Crystal & Case & Theory & Remark & Decades of uptake selectivity, oxidised W over SiO2, at 250 °C & Decades of uptake selectivity, oxidised W over SiO2, at 350 °C \\
\hline
amorphous WO3 with 4.1 OH per nm² (a model of tungsten's native oxide) versus amorphous SiO2 with 4.1 OH per nm² & initial uptake of Hf(NO3)4 with no inhibitor, precursor at 10 Pa & transition-state theory on ωB97M-V//r²SCAN+rVV10 (no better than guessing on published processes) & r2SCAN+rVV10 missed its lab check on sticking probabilities; first steps on ideal surfaces, not a film's selectivity; one patch of a glass that a learned potential made; the slab has a lower form; this approach missed its lab check on selectivity; uptake on oxidised W may be too high & 2.0 & 2.7 \\